First-principles data

Q: What does r2SCAN meta-GGA give for a (100) slab of orthorhombic CaPtGe<sub>2</sub> [Immm, orthorhombic]?
A: The E<sub>vac</sub> − E<sub>F</sub> is 4.0 eV.

Q: What does r2SCAN meta-GGA give for B20 RuGe [P2<sub>1</sub>3, cubic]?
A: The E<sub>f</sub> is -0.3 eV per atom.